DFT results

Calculations on AgGa3As2Te2 (space group P-4m2) with PBEsol yield a mean atomic volume of 26.2 Å³ per atom. Calculations on BiCrCl6 (space group C2) (++− spin pattern) with SOGGA yield a total magnetic moment per atom of 0.12 Bohr magnetons per atom. With PBEsol, we obtain for Ti5CrN6 (space group C2/m) (remark: not the ground state) an enthalpy of formation of -1.68 eV/atom. Calculations on ordered Ta0.5Nb0.5W (space group Pmmm) ((001) plane strained biaxially by +3%, remaining dimensions unchanged) with SevenNet-0 (machine-learned potential) yield an E(ε) − E(0) of 44.81 meV/atom and an average in-plane stress (tensile positive) of 12.95 GPa.